| Compound | Symmetry | System | Theory | Remark | Result |
|---|---|---|---|---|---|
| Ge1 Si2 Zr1 | I4/mmm | - | r2SCAN+rVV10 | - | density of states within about 0.2 eV of the Fermi level 0.485 states/eV per atom; mean Fermi velocity 6.303 10⁵ m/s |
| 1T-PdTe₂ | - | -2.25% axial strain in the [0001] direction | LDA (VWN) | - | density of states within about 0.2 eV of the Fermi level 0.492 states/eV per atom; mean Fermi velocity 6.414 10⁵ m/s |
| W-Pd compound WPd₂ | Immm | (001) in-plane biaxial strain of +3% | HSEsol | - | density of states within about 0.2 eV of the Fermi level 0.426 states/eV per atom; mean Fermi velocity 6.736 10⁵ m/s; energy relative to the unstrained cell 42.64 meV/atom; mean in-plane stress, positive in tension 14.96 GPa |
| Pt-Cu-Al compound Pt₂CuAl₆ | P3̄m1 | - | optB88-vdW | - | density of states within about 0.2 eV of the Fermi level 0.347 states/eV per atom |
| VP (vanadium phosphide) | Pnma | - | DFT-PBEsol | - | density of states within about 0.2 eV of the Fermi level 0.432 states/eV per atom |
| In2GaTe3 | P-3m1 | -2% biaxial strain in the (0001) plane | DFT-PBEsol | - | density of states within about 0.2 eV of the Fermi level 0.376 states/eV per atom; Drude plasma energy (mean over directions) 6.312 eV; Drude plasma energy (in the basal plane) 6.309 eV; resistivity times mean free path, ρλ (mean over directions) 12.88 10⁻¹⁶ Ω m²; resistivity times mean free path, ρλ (in the basal plane) 12.98 10⁻¹⁶ Ω m²; resistivity times mean free path, ρλ (along c) 12.69 10⁻¹⁶ Ω m² |
| Sc₆CuP₂ (scandium copper phosphide) | P6̄2m | - | DFT-r2SCAN | - | density of states within about 0.2 eV of the Fermi level 0.610 states/eV per atom; spin polarisation near the Fermi level 42.68 %; largest spin moment on one atom 0.651 μB |
| TaNb₂TiC₄ (tantalum niobium titanium carbide) | P3m1 | - | DFT-PBEsol | doubtful | density of states within about 0.2 eV of the Fermi level 0.460 states/eV per atom |
| Lu-Au-Ag-Ga compound LuAu₂AgGa₂ | P3̄m1 | - | DFT-PBEsol | - | density of states within about 0.2 eV of the Fermi level 0.394 states/eV per atom; shear modulus (Hill average) 34.31 GPa; Young's modulus (Hill average) 93.23 GPa; elastic constant C11 190.9 GPa; elastic constant C12 106.0 GPa; elastic constant C13 80.91 GPa |
| W-Nb-Al compound WNb₂Al | P4/mmm | - | MS0 | - | density of states within about 0.2 eV of the Fermi level 0.672 states/eV per atom; mean Fermi velocity 3.226 10⁵ m/s |
| MoIr | P4/mmm | on the lattice of VIr | DFT-PBEsol | - | density of states within about 0.2 eV of the Fermi level 0.445 states/eV per atom; mean Fermi velocity 8.073 10⁵ m/s |
| A15 V3Au | Pm-3n | -2.4% biaxial strain in the (001) plane | DFT-HSE06 | doubtful: the average over energy may be far from the value at the Fermi level itself, and can even change the other way | density of states within about 0.2 eV of the Fermi level 0.773 states/eV per atom |